We ran r²SCAN on Ga12Al6Sn [R-3m] and found that its imaginary part of the interband dielectric function at 0.5 eV is 286, its imaginary part of the interband dielectric function at 0.75 eV is 158, its imaginary part of the interband dielectric function at 1 eV is 105, its imaginary part of the interband dielectric function at 1.25 eV is 69, its imaginary part of the interband dielectric function at 1.5 eV is 50 and its imaginary part of the interband dielectric function at 2 eV is 27.
When SSe2Y4Zn [P2/m] is calculated with r²SCAN, the imaginary part of the interband dielectric function at 3 eV is 5.5 and the imaginary part of the interband dielectric function at 5 eV is 4.8.
We ran r²SCAN on Hf4GaC2 [Cmcm] and found that its imaginary part of the interband dielectric function at 0.5 eV is 24, its imaginary part of the interband dielectric function at 0.75 eV is 29, its imaginary part of the interband dielectric function at 1 eV is 23, its imaginary part of the interband dielectric function at 1.25 eV is 17, its imaginary part of the interband dielectric function at 1.5 eV is 15 and its imaginary part of the interband dielectric function at 2 eV is 14.
When ordered Ba0.5Ca0.5Cu5 [Pmmm] is calculated with r²SCAN, the imaginary part of the interband dielectric function at 0.5 eV is 115, the imaginary part of the interband dielectric function at 0.75 eV is 49, the imaginary part of the interband dielectric function at 1 eV is 30, the imaginary part of the interband dielectric function at 1.25 eV is 21, the imaginary part of the interband dielectric function at 1.5 eV is 14 and the imaginary part of the interband dielectric function at 2 eV is 9.5.
When Au4InGaSn2 [Imma] is calculated with r²SCAN, the imaginary part of the interband dielectric function at 3 eV is 5.0 and the imaginary part of the interband dielectric function at 5 eV is 3.4.
When CuPd2Zn [P4/mmm] is calculated with r²SCAN, the imaginary part of the interband dielectric function at 3 eV is 10 and the imaginary part of the interband dielectric function at 5 eV is 5.6.
When Ir3La2Sb4Zn [P-4m2] is calculated with r²SCAN, the imaginary part of the interband dielectric function at 0.5 eV is 47, the imaginary part of the interband dielectric function at 0.75 eV is 29, the imaginary part of the interband dielectric function at 1 eV is 20, the imaginary part of the interband dielectric function at 1.25 eV is 17, the imaginary part of the interband dielectric function at 1.5 eV is 14 and the imaginary part of the interband dielectric function at 2 eV is 14.
We ran r²SCAN on Ti2W5 [R-3m] and found that its imaginary part of the interband dielectric function at 3 eV is 18 and its imaginary part of the interband dielectric function at 5 eV is 22.